Computed values

| Formula | Space group | Theory | States at the Fermi level [per eV per atom] |
|---|---|---|---|
| W2NiRh | Pmm2 | r2SCAN | 0.64 |